wurtzite GaN in P63mc, As on N's site next to interstitial Ga, charge +1, atom: N with 4 Ga at 1.97 Å, 2.8 Å from the defect by DFT (r2SCAN) → N Bader charge q (ground state) -1.62 e, change in N Bader charge relative to the perfect crystal -0.01 e
β-Si3N4(0001) termination carrying 6.0 NH2 + 6.0 NH per nm², surface N atom (bonded to 2 H and Si, and to In of the adsorbate; donating an H bond to N; level with the adsorbate-free surface's top heavy atom) beside intact adsorbed InMe3, θ = 0.67 nm⁻² by r²SCAN on r²SCAN+rVV10 geometries → ground-state QTAIM charge of N -1.61 e, Bader charge on core-ionised N, counting the hole's positive charge -1.44 e
AlN, complex formed by a B-for-Al substitution and an O-for-N substitution, net charge +1 e by DFT (r2SCAN) → q_Bader(N) averaged over 3 atoms 2.1 Å from the defect center -2.34 e, q_Bader(Al) averaged over 3 atoms 2.5 Å from the defect center 2.42 e, Q_Al (Bader, single atom at r = 2.8 Å from the defect centre) 2.40 e, q_Bader(Al) averaged over 2 atoms 3.1 Å from the defect center 2.40 e, q_Bader(Al) averaged over 2 atoms 3.6 Å from the defect center 2.40 e, q_Bader(N) averaged over 2 atoms 3.8 Å from the defect center -2.39 e
amorphous SiO2 with 4.1 OH groups/nm², N atom (in C3H9HfNO; bonded to 2 C and Hf) of the adsorbed product of the step (O)2Hf(NEtMe)2* + H2O → (O)2Hf(NEtMe)(OH)* + HNEtMe (earlier: Hf(NEtMe)4 binds at O-H and loses NEtMe as HNEtMe, then the grafted group loses NEtMe as HNEtMe to another O-H), θ = 0.69 nm⁻² by r²SCAN on r²SCAN+rVV10 geometries (remark: one small patch, and a learned potential made the glass; the surface is metastable, as it has a lower form; the product may have lower forms) → ground-state QTAIM charge of N -1.30 e, Bader charge on core-ionised N, counting the hole's positive charge -1.19 e, core-hole-induced increase in the adsorbate's Bader electron count (overestimates CT) 0.15